Computed values

hydroxylated α-Al2O3(1-102), with 4.1 terminal OH and 4.1 bridging OH per nm², after adsorbing 6.6 HCl per nm², 1.22 nm² cell by r2SCAN+rVV10 (remark: a rebuilt layer, which a real surface needn't reach; from a provisional projection; the starting surface has a lower form) → initial mean ICOHP of intact O–Al backbonds, surface O later bonded to 1 added H -5.26 eV, ICOHP_avg,after of retained O–Al back bonds for surface O coordinated by 1 added H -4.17 eV